- Ga₂SiSe [I4̄2d], biaxial ε_∥ = +1%, (100) plane: PBEsol+D3 total energy per atom referenced to zero strain 1.277 meV atom⁻¹, mean biaxial stress (tension positive) 0.867 GPa